According to hybrid DFT (HSE06), Se incorporated on the O sublattice in monoclinic Ga2O3 (O site in a shell of 3 Ga, mean radius 1.91 Å, charge states +2 and +1 with net moments of 0 μB and 1 μB respectively) (remark: one charge is never the lowest (negative U)) has a charge-state transition level (2+/+) referenced to the VBM of 1.95 eV and a charge-state transition level (2+/+) under the CBM of 2.25 eV.